Compound, Case, Functional, Remark, "Electron binding energy of occupied level 17, numbered downward from the highest with degenerate levels taken together [eV]", "Electron binding energy of occupied level 18, numbered downward from the highest with degenerate levels taken together [eV]", "Electron binding energy of occupied level 19, numbered downward from the highest with degenerate levels taken together [eV]", "Electron binding energy of occupied level 20, numbered downward from the highest with degenerate levels taken together [eV]", "Electron binding energy of occupied level 21, numbered downward from the highest with degenerate levels taken together [eV]", "Electron binding energy of occupied level 22, numbered downward from the highest with degenerate levels taken together [eV]"
gaseous Hacnac, name: 4-methylamino-3-penten-2-one, G0W0@ωB97X-D3(BJ)//ωB97X-D3(BJ), not checked against measurements, 21.9, 23.2, 23.6, 24.9, 29.1, 30.8